Calculated properties

| compound | symmetry | system | functional | energy relative to the unstrained cell [meV/atom] | uniaxial stress, positive in tension [GPa] |
|---|---|---|---|---|---|
| CsScS2 | P63/mmc | -4.5% uniaxial deformation along [1-100] | DFT (LDA) | 12.69 | -3.716 |